Calculated properties

Calculations on Ga₂SrO₃S in P-31c, #163 with r2SCANh yield a magnetic moment per atom of 0.00 μ_B/atom.

With r2SCAN+rVV10, we obtain for AlNiAsSe in Pca2₁, #29 a magnetic moment per atom of 0.00 μ_B/atom.

Calculations on Mn₃MoNbP₅ in Pnma, #62 with r2SCAN+rVV10 yield a mean atomic volume of 14.2 A^3/atom.

With r2SCAN+U, we obtain for FeCsO₂ in C2/c, #15 a net magnetisation per magnetic atom with non-collinear spins allowed of 0.00 μB.

Calculations on Sn₅Mn₈Ti₃ in Pm-3m, #221 with r2SCAN yield a crystallographic density Dx of 7.18 g cm⁻³, an E_compound − E_competing phases of 37 meV/atom, an energy of cohesion of 3.66 eV atom⁻¹ and a density of states at the Fermi energy of 0.32 per eV per atom.

With r2SCAN, we obtain for Ge₂ClF₃ (100) in P2₁3, #198 a surface formation energy of 0.10 J m-2.

Calculations on PmTaBr8 in P-1 with the learned potential PET-OMat, at its own relaxed structure and not DFT's yield an equilibrium volume predicted by a machine-learned interatomic potential of 38.43 A^3/atom, a MLIP formation energy (MLIP-relaxed structures) of -1.315 eV atom⁻¹ and a ML-potential decomposition energy (negative if stable, all structures relaxed with the same potential) of 22 meV/atom.

Calculations on Ta₄Si₃ in I4/mcm, #140 with r2SCAN yield a mean atomic volume of 15.6 A^3/atom.

Calculations on NiVB in F-43m, #216 with r2SCAN yield a mean atomic volume of 10.4 A^3/atom.

Calculations on Al₃Mn₂₀C₆ in Fm-3m, #225 (double counting: fixed, bands: r2scan, kelvin: 600) with r2SCAN+DMFT at 600 K with a fixed double counting yield a magnetic-ion share of the DMFT DOS at the gap edge where that share is smaller (0 if gapless or if a wide band sets the gap) of 0.00 %.

Calculations on Mn₄KF₁₂ in R-3, #148 with r2SCAN+U yield a crystallographic density Dx of 3.25 g cm⁻³ and an E_compound − E_competing phases of -1 meV/atom.

Calculations on Zn₂OS in Pna2₁, #33 with r2SCAN+rVV10 yield a mean atomic volume of 15.1 A^3/atom.

Calculations on Nb₂MnN₃ in P6₃/mmc, #194 with r2SCAN yield a maximum local magnetic moment of 3.32 μB, a magnetization of 0.00 T, an absolute spin polarisation at the Fermi level of 0.00 % and an energy advantage of parallel spin alignment over the best alternative arrangement of -106 meV per magnetic atom.

With r2SCAN, we obtain for HfLa₂O₄ in R-3m, #166 a maximum local magnetic moment of 0.28 μB, a magnetization of 0.00 T, an absolute spin polarisation at the Fermi level of 0.00 % and an energy advantage of parallel spin alignment over the best alternative arrangement of -40 meV per magnetic atom.

With r2SCAN, we obtain for TcLaNa₁₃KSi₄O₂₀ in P1, #1 a theoretical band gap of 0.93 eV.

With r2SCAN, we obtain for Au₂Mo₄Ca in R-3m, #166 a heat of formation of -0.21 eV atom⁻¹.

Calculations on C₄₂H₂₂O₂N₆S₈ (010) in P-1, #2 with r2SCAN+rVV10 yield a surface formation energy of 0.18 J m-2.

With HSE06, we obtain for Na3Li2Fe3Zr2Ti2O15 in P3 a theoretical band gap of 3.32 eV.

Calculations on IrMn₂ in Cmcm, #63 with r2SCAN yield a heat of formation of -0.41 eV atom⁻¹.

Calculations on BeLu₂O₄ in I4/mmm, #139 with r2SCAN yield a heat of formation of -3.40 eV atom⁻¹.

Calculations on Al₂ZnB₂ON₄ in P2₁, #4 with r2SCAN yield a mean atomic volume of 9.7 A^3/atom.

With PBEsol, we obtain for Nb₅As₄ in I4/m, #87 a magnetic moment per atom of 0.00 μ_B/atom.

With r2SCAN, we obtain for the (301) surface of Ba4Bi2Te in I-42d a surface formation energy of 0.53 J m-2.

With r2SCAN+U, we obtain for BaTi2O4 in Pmmn a theoretical smallest direct gap of 1.30 eV.

Calculations on CsLiCo2Si4O10F2 in C2/m with r2SCAN+U+rVV10 yield a B0 of 71 GPa.

With r2SCAN, we obtain for Ga₂Ni₃Ge in P-6m2, #187 a mean atomic volume of 13.8 A^3/atom.

Calculations on AuScTe3 in Pnma with r2SCAN+rVV10 yield a heat of formation of -0.63 eV atom⁻¹.

Calculations on Co₃MnSc₂ (0001) in P6₃/mmc, #194 with r2SCAN+rVV10 yield a surface formation energy of 2.13 J m-2.

Calculations on YLa₅Ge₄ in R3, #146 with r2SCAN (remark: the magnetic order is undecided) yield a magnetic moment per atom of 0.14 μ_B/atom.

Experimentally, Fe2O3 (α, corundum, R-3c) has an ordered moment of 5 μB (for Fe). Experimentally, Fe2O3 (γ, spinel, Fd-3m) has a saturation magnetisation of 0.52 T (293 K). Calculations on Fe2O3 in C2/m with r2SCAN+U yield a maximum local magnetic moment of 3.91 μB, a magnetization of 0.00 T and an energy advantage of parallel spin alignment over the best alternative arrangement of -255 meV per magnetic atom.

With r2SCAN, we obtain for ZnTi2GeS6 in I41/amd a theoretical smallest direct gap of 0.24 eV.

Calculations on MoTa₂O₇ in Cm, #8 with r2SCAN+U+rVV10 yield a crystallographic density Dx of 6.91 g cm⁻³ and an E_compound − E_competing phases of 89 meV/atom.